Calculated properties

crystal	case	functional	remark	result
a-InGaO (In:Ga = 1:1)	O atom (bonded to 3 In; 2.70 Å from the defect) at interstitial H (charge -1; as a hydroxyl; nearest metals Ga at 2.6 Å, In at 2.7 Å, In at 2.9 Å, In at 2.9 Å and Ga at 2.9 Å)	r²SCAN	such values missed their lab check; a learned potential made the glass; metals trap two of the electrons, and in HSE06 such forms are almost never as stable as charge +1	¹⁷O quadrupole coupling C_Q (eQV_zz/h) -3.90 MHz; electric field gradient asymmetry parameter 0.69
Al monomer at an A step (square microfacet) on Hf(0001)	-	transition-state theory on PBEsol	the same calculation in r2SCAN+rVV10 missed its lab check on barriers	hop-over (roll-over) step-descent rate per path at 25 °C 5.4e-06 s⁻¹; hop-over (roll-over) step-descent rate per path at 100 °C 0.023 s⁻¹; hop-over (roll-over) step-descent rate per path at 250 °C 300 s⁻¹; hop-over (roll-over) step-descent rate per path at 400 °C 59000 s⁻¹
reaction Ge(OH)<sub>3</sub>-GeH<sub>3</sub> + NH<sub>2</sub>O⁻ (Ge-Ge cleavage, aqueous, Ge cluster model)	3 added explicit waters, c(etchant) = 1 mol/L, along the associative path	ωB97M-V/SMD//B3LYP-D4	this method missed its lab check	Gibbs free energy of the reactant complex relative to the separated reactants at 25 °C -5.2 kJ mol⁻¹; Gibbs free energy of the first transition state (Ge-O bond formation) relative to the separated reactants at 25 °C 17.0 kJ mol⁻¹; relative Gibbs energy of intermediate 1 (adduct, 25 °C, separated reactants = 0) -4.9 kJ mol⁻¹; ΔG(separated reactants → TS2) for Ge–Ge bond cleavage at 25 °C 71.9 kJ mol⁻¹; ΔG(separated reactants → Int2) at 25 °C, with the bond cleaved and a new substituent on the central atom 56.5 kJ mol⁻¹; Gibbs free energy of TS3 (H transfer) relative to the separated reactants at 25 °C 79.0 kJ mol⁻¹
amorphous Si2N2O with 1.7 NH2, 3.4 OH and 3.4 NH per nm², after adsorbing 6.8 HF per nm²	reaction HF(g) → HF(surface, split or whole), 1.18 nm² cell	r2SCAN+rVV10	not checked against measurements; a rebuilt layer, which a real surface needn't reach; its edge-sharing tetrahedra may be unusually reactive; one patch of a glass that a learned potential made; the starting surface has a lower form	ΔE<sub>r</sub> averaged over the coverage interval starting at 5.1 nm⁻² and ending at this coverage -1.39 eV